DFT results

Within hybrid DFT (HSE06), a Ge dangling bond (backed by three O) with added O near the interface of GeO2 on Ge(001) (3.6 Å into the a-GeO2 from interface 2) (remark: one site in one model; the site was built around H, so may be tight; a lower structure may be missing; the passivant also bonds to other atoms; its rebonding leaves an atom further out short of a bond; not checked against measurements) is found to have a binding energy Eb referenced to an isolated O atom, positive for a bound state, with the defect charge unchanged at -1 of 5.32 eV and an E_bind (isolated O atom reference, EF = E_CBM(Ge), > 0 if bound) of 5.32 eV.